Simulation summary

the gas-phase reaction Ti(NHMe)4 → TiH(NHMe)3 + HN=CH2; ωB97M-V; size of the imaginary frequency along the reaction coordinate at the transition state 180 1/cm; internuclear distance of the partially broken C-H bond in the activated complex 1.943 angstrom; internuclear distance of the partially broken Ti-N bond in the activated complex 2.354 angstrom; interatomic distance between titanium and hydrogen in the transition state, for the bond that forms 1.774 angstrom